Computed values

Q: What does PBEsol on HSE06 geometries give for an N dangling bond (backed by two Si) (charge -1; 3.5 Å into the amorphous Si3N4 from the interface at the N face (000-1) of Al0.25Ga0.75N; nearest its centre are N at 0.0 Å, Si at 1.6 Å and Si at 1.7 Å) in a stack of Al₀.₂₅Ga₀.₇₅N/Si₃N₄ heterostructure formed on the polar surfaces of Al₀.₂₅Ga₀.₇₅N (remark: atoms' shifts narrowly missed their lab check; one small model of the interface)?
A: The initial-state N 1s binding-energy shift caused by the defect (one atom 3.3 Å from the defect's centre) is -0.46 eV and the initial-state Si 2p binding-energy shift caused by the defect (one atom 3.3 Å from the defect's centre) is -0.52 eV.